First-principles data

r²SCAN+rVV10 predicts that monoclinic ordered Ba0.5Sr0.5Ta2O6 [P2/m, #10] (remark: doubtful: it includes the strain energy of another functional's geometry) has an energy of mixing from BaTa2O6 and SrTa2O6 in the Pbam structure of 3.550 meV/atom.